1. underdense amorphous InGaZnO$_{4}$ of density 5.24 g/cm³, H atom (nearest O at 0.967 and 2.61 Å; its O has Zn at 1.95 Å (which has 3 O), Zn at 2.07 Å (4 O), In at 2.58 Å (5 O)) at an O vacancy holding two H (charge +1; as one H on metal and a hydroxyl; the missing O was bonded to 1 In, 1 Ga and 1 Zn; nearest metals Ga at 1.7 Å, Zn at 2.0 Å, Zn at 2.9 Å, In at 3.0 Å and In at 3.6 Å): HSE06 on r²SCAN geometries (remark: not checked against measurements; a learned potential made the glass) isotropic ¹H HFCC -0.1 MHz, ¹H hyperfine coupling tensor principal component (smallest in magnitude) 0.1 MHz, intermediate-magnitude principal value of the ¹H hyperfine tensor 0.8 MHz, largest-magnitude principal value of the ¹H hyperfine tensor -1.0 MHz
2. gallium zinc oxide (amorphous, 1 Ga per 1 Zn), H atom (neighbours Zn at 1.76 Å (which has 4 O); nearest O at 2.22 and 2.44 Å) with the most spin in its sphere at interstitial H (charge 0; as H on metal; nearest metals Zn at 1.8 Å, Ga at 2.6 Å, Ga at 2.7 Å, Ga at 2.8 Å and Ga at 2.9 Å): LAK on r²SCAN geometries (remark: a learned potential made the glass; this form is never the stable one in HSE06) isotropic ¹H HFCC 1082 MHz, ¹H hyperfine coupling tensor principal component (smallest in magnitude) 1077 MHz, intermediate-magnitude principal value of the ¹H hyperfine tensor 1083 MHz, largest-magnitude principal value of the ¹H hyperfine tensor 1085 MHz
3. amorphous In-Ga-Zn oxide (In:Ga:Zn = 1:3:6), H atom (neighbours Zn at 1.64 Å (which has 3 O), Zn at 1.68 Å (3 O); nearest O at 2.85 and 2.92 Å) at an O vacancy holding two H (charge +1; as two H on metals; the missing O was bonded to 4 Zn; nearest metals Zn at 1.8 Å, Zn at 2.1 Å, Zn at 2.5 Å, Zn at 2.8 Å and Ga at 3.4 Å): LAK on r²SCAN geometries (remark: a learned potential made the glass; the structure isn't a minimum in HSE06; this form is never the stable one in HSE06) isotropic ¹H HFCC 4.3 MHz, ¹H hyperfine coupling tensor principal component (smallest in magnitude) 3.2 MHz, intermediate-magnitude principal value of the ¹H hyperfine tensor 3.7 MHz, largest-magnitude principal value of the ¹H hyperfine tensor 5.9 MHz
4. indium gallium oxide (amorphous, 1 In per 5 Ga), H atom (neighbours Ga at 1.66 Å (which has 3 O), Ga at 1.71 Å (4 O); nearest O at 2.46 and 2.63 Å) at an O vacancy holding one H (charge 0; as H on metal; the missing O was bonded to 3 Ga; nearest metals Ga at 1.8 Å, Ga at 1.9 Å, Ga at 2.2 Å, Ga at 3.3 Å and In at 3.9 Å): LAK on r²SCAN geometries (remark: not checked against measurements; a learned potential made the glass; the structure isn't a minimum in HSE06; this form is never the stable one in HSE06) isotropic ¹H HFCC 11.8 MHz, ¹H hyperfine coupling tensor principal component (smallest in magnitude) 9.7 MHz, intermediate-magnitude principal value of the ¹H hyperfine tensor 10.2 MHz, largest-magnitude principal value of the ¹H hyperfine tensor 15.7 MHz